Compound	Space group	System	Theory	Voronoi spin population of the atom [electrons]
diamond cubic Si	Fd-3m	interstitial Fe next to interstitial H, charge 0, spin 3/2, about Cs symmetry, nucleus: Fe with 9 Si at 2.39 to 2.88 Å, part of the defect and with the most spin	r2SCAN on HSE06 geometries	2.562
4H-SiC	P6_3mc, hexagonal	interstitial Ta atom (Ta_i), 4H polytype, charge 0, spin 1/2, about C3v symmetry, nucleus: C with 4 Si at 1.79 to 2.00 Å and 1 Ta at 2.20 Å, 2.2 Å from the atom with the most spin, mean of 3 alike	r2SCAN on HSE06 geometries	0.062
monoclinic HfO2	-	substitutional Cu on the Hf site (CuHf), charge -2, spin 1/2, about C1 symmetry, nucleus: Hf with 7 O at 1.99 to 2.27 Å, 3.73 Å from the atom with the most spin	PBEsol on HSE06 geometries	0.007